Simulation summary

Within the study of a defect in HSE06 (with r2SCAN's lattice and size correction), Cl incorporated on the N sublattice (Cl_N) in Zr₇O₁₁N₂ (P1) is found to have a donor level below the CBM (HSE06) of 1.06 eV and a min(ET − EV, EC − ET) for the deepest defect level in HSE06 of 1.06 eV.
Within the study of a defect in HSE06 (with r2SCAN+rVV10's lattice and size correction), Rh incorporated on the Cd sublattice (Rh_Cd) in Cd₃Te₂Se (Cc) is found to have a donor level below the CBM (HSE06) of 1.43 eV, a HSE06 defect acceptor level above the VBM of 1.35 eV and a min(ET − EV, EC − ET) for the deepest defect level in HSE06 of 0.11 eV.
Within a hydrogen-like model (on r2SCAN+rVV10's band mass), interstitial H in In2AsP (P-4m2) (remark: a hydrogen-like estimate) is found to have a donor level below the CBM (HSE06) of 0.00 eV and a min(ET − EV, EC − ET) for the deepest defect level in HSE06 of 0.00 eV.
Ru on Ga's site in Ga2SiTe (I-42d) was studied in the study of a defect in HSE06 (with r2SCAN's lattice and size correction), where its donor level below the CBM (HSE06) equals 1.14 eV, its HSE06 defect acceptor level above the VBM equals 0.86 eV and its min(ET − EV, EC − ET) for the deepest defect level in HSE06 equals 0.60 eV.
As on Ti's site in Zr5Ti7O24 (Pc) was studied in the study of a defect in HSE06 (with r2SCAN's lattice and size correction), where its donor level below the CBM (HSE06) equals 1.30 eV, its HSE06 defect acceptor level above the VBM equals 3.57 eV and its min(ET − EV, EC − ET) for the deepest defect level in HSE06 equals 1.30 eV.
B incorporated on the Ge sublattice (B_Ge) in hexagonal GeSb₄Te₇ was studied in a hydrogen-like model (on r2SCAN+rVV10's band mass) (remark: a hydrogen-like estimate), where its donor level below the CBM (HSE06) equals 0.00 eV and its min(ET − EV, EC − ET) for the deepest defect level in HSE06 equals 0.00 eV.
Ge incorporated on the As sublattice (Ge_As) in Sm₂As₄O₉ (P1̄) was studied in the study of a defect in HSE06 (with r2SCAN's lattice and size correction) (remark: 4f levels left out), where its donor level below the CBM (HSE06) equals 2.42 eV, its HSE06 defect acceptor level above the VBM equals 2.07 eV and its min(ET − EV, EC − ET) for the deepest defect level in HSE06 equals 2.07 eV.
A vacancy on the Li sublattice (V_Li) in ilmenite-type LiNbO₃ was studied in the study of a defect in HSE06 (with r2SCAN's lattice and size correction), where its donor level below the CBM (HSE06) equals 4.41 eV, its HSE06 defect acceptor level above the VBM equals 1.20 eV and its min(ET − EV, EC − ET) for the deepest defect level in HSE06 equals 1.20 eV.
Cr incorporated on the Zn sublattice (Cr_Zn) in Zn₃Se₂S (Cc) was studied in the study of a defect in HSE06 (with r2SCAN's lattice and size correction), where its donor level below the CBM (HSE06) equals 2.09 eV, its HSE06 defect acceptor level above the VBM equals 2.25 eV and its min(ET − EV, EC − ET) for the deepest defect level in HSE06 equals 0.58 eV.
Rh on Si's site in BaSiO3 (R-3m) was studied in the study of a defect in HSE06 (in r2SCAN's lattice), where its donor level below the CBM (HSE06) equals 5.22 eV, its HSE06 defect acceptor level above the VBM equals 0.86 eV and its min(ET − EV, EC − ET) for the deepest defect level in HSE06 equals 1.54 eV.
Within the study of a defect in HSE06 (with r2SCAN+rVV10's lattice and size correction), Ta incorporated on the Sn sublattice (Ta_Sn) in CdGa₂SnAs₄ (I4̄2m) is found to have a donor level below the CBM (HSE06) of 0.19 eV and a min(ET − EV, EC − ET) for the deepest defect level in HSE06 of 0.19 eV.
Sn incorporated on the Ca sublattice (Sn_Ca) in Ca₃Ti₂O₇ (Cmc2₁) was studied in the study of a defect in HSE06 (with r2SCAN's lattice and size correction), where its donor level below the CBM (HSE06) equals 0.62 eV and its min(ET − EV, EC − ET) for the deepest defect level in HSE06 equals 0.62 eV.